At the DFT (r2SCAN) level, hexagonal Hf6IrBi2 (space group P-62m, hexagonal) shows a reflectance (λ = 450 nm) of 51 %, a reflectance (λ = 550 nm) of 54 %, a reflectance (λ = 633 nm) of 56 % and a reflectance (λ = 650 nm) of 56 %.